Computed values

molybdenum diphosphide (MoP2) (Cmc2_1, orthorhombic), substitutional Rh impurity at the Mo site, sublattice concentration 1/12 | r²SCAN | lattice constant a 3.168 Å | b-axis lattice constant 11.19 Å | c lattice constant 4.999 Å | mean dopant–neighbour distance over the 7 closest atoms 2.516 Å | change in average atomic volume 0.067 %
ordered In0.75Ga0.25Te0.5Se0.5 (Pm, monoclinic), 2D form, thickness of 2 layers | r2SCAN+D3(BJ) | theoretical VBM–CBM gap 1.17 eV
NbAs2 (C2/m), (100) surface, 16.3 Å film | SCAN (remark: doubtful: it includes the strain energy of another functional's geometry) | specific surface energy 1.60 J m⁻²
Au2PtMg3 (P4/mmm, tetragonal), (110) facet, 4.5 Å thin film | r2SCAN+SOC (remark: doubtful: it includes the strain energy of another functional's geometry) | specific surface energy 1.06 J m⁻²
Ag2SnSe3 (Fdd2), neutral Se vacancy (site 1 of 3), 24-atom cell | HSE | theoretical energy separation between the highest filled and lowest empty states 0.103 eV
Pd5Na10S9O (P1, triclinic), two solute atoms far from each other | OFR2 (remark: doubtful: it includes the strain energy of another functional's geometry) | defect pairing energy (negative when pairing is favourable) -0.044 eV
SnGe6SeS4Te2 (Imm2) | r²SCAN | ΔH_f -0.12 eV atom⁻¹
ZnBa2PAs (P2_1/m, monoclinic) | GGA-PBEsol | orientationally averaged effective hole mass (harmonic average) 0.193 m0 | G_H 13.16 GPa | Young's modulus E in the Hill approximation 34.53 GPa | ω_max(Γ) of the simulation cell 344.8 cm-1 | Hill-averaged Poisson ratio 0.312 | isotropic aggregate V_P 3.138 km s⁻¹
PdCa4N2 (Cmcm, orthorhombic) | r²SCAN | ΔH_f -0.82 eV atom⁻¹
IrRuO4 (I4_1md, tetragonal) | MS-B86bl (remark: doubtful: it includes the strain energy of another functional's geometry) | ΔH_f -0.72 eV atom⁻¹
RhLiRb2Br6 (P-3m1, trigonal), (10-10) facet, 6.3 Å thin film | r²SCAN | theoretical smallest direct gap 1.807 eV
SnTiZr (I4/mmm, tetragonal) | LDA (remark: doubtful: it includes the strain energy of another functional's geometry) | ΔH_f -0.47 eV atom⁻¹
Co3Rh2 (R-3m, rhombohedral), (10-11) facet, 11.2 Å thin film | GGA-PBEsol | theoretical VBM–CBM gap 0.00 eV
Zn5CdS3Se3 (R3, rhombohedral), neutral S vacancy defect (site 1 of 3), 24-atom cell, chemical potentials of the pure elements | r²SCAN | formation enthalpy 4.02 eV
Cr2VScO6 (R3, rhombohedral), substitutional Zn impurity at the Cr site (site 1 of 2), sublattice concentration 1/8 | r2SCAN+rVV10 | total magnetic moment per cell 14 μB | maximum site-projected spin moment 2.532 μB
Al4Mo (Cm, monoclinic), substitutional Pt impurity at the Mo site (10-fold site), sublattice concentration 1/6 | optB86b-vdW | DOS within ~0.4 eV of E_F 0.298 states/eV per atom